DFT results

| compound | case | functional | remark | result |
|---|---|---|---|---|
| a-SiO<sub>2</sub> surface at a coverage of 4.1 OH/nm² | band of the bend of OH bonded to Si (mixed with the Si-O stretch of OH bonded to Si; motion of the slab's own bonds; the 2nd highest in wavenumber of 3 such; one mode per cell) at the reacting site before the step O-H* + O-Si(nPr)Cl2* → (O)2Si(nPr)Cl* + HCl (earlier: Si(nPr)Cl3 binds at O-H and loses Cl as HCl), slab model with a cell area of 1.5 nm² | GGA-PBEsol | such values missed their lab check in r2SCAN+rVV10; one small patch, and a learned potential made the glass | harmonic frequency 979 cm⁻¹ |
| β-Si<sub>3</sub>N<sub>4</sub>(0001) with no adsorbed species | band of the antisymmetric C-H stretch of CH3 bonded to Si (the lower in wavenumber of 2 such; one mode per cell) at the reacting site after the step SiMe3(NMe2) → SiMe3* + NMe2*, slab model with a cell area of 1.5 nm² | r2SCAN+rVV10 | such values missed their lab check in r2SCAN+rVV10; the product may have lower forms | harmonic frequency 3083 cm⁻¹; anharmonic wavenumber estimated from a Morse potential 2958 cm⁻¹; harmonic wavenumber with deuterium substituted for hydrogen 2278 cm⁻¹ |